First-principles data

HfSiO4 in P21; B3LYP+D3(BJ); calculated minimum vertical band gap: 6.538 eV
MoS2, sheet; PBE0@PBE; calculated minimum vertical band gap: 2.987 eV
CsLaAsCl in R3m; PBE; calculated minimum vertical band gap: 1.581 eV
WMoSi4 in P2, -0.8% biaxial strain in the (010) plane; MS2 (remark: doubtful: the gap is so narrow that the bands may be crossed or inverted); calculated minimum vertical band gap: 0.579 eV